DFT-r2SCAN run on HfZrO₄ (HZO) (#65), Tiᵢ defect (remark: this charge state isn't settled) finished: d_min(Ti–O), q = 0 = 2.13 angstrom